First-principles data

According to DFT-PBEsol, rhombohedral AlGaN$_2$ (R3m, #160) (superlattice period 2 + 2) has a bulk modulus of 195 GPa.
At the MS-PBEl level, SrCaPt4Sb4 (P4/nmm) (2 + 2 superlattice) shows a theoretical band gap of 0.00 eV.
At the DFT-r2SCAN level, tetragonal HfTiGe (P4/nmm, #129) shows a formation energy of -0.74 eV per atom.
According to OFR2, monoclinic MgCdZnHgSe$_4$ (Pm, #6) (superlattice period 2 + 2) has an electron effective mass of 0.09 electron masses.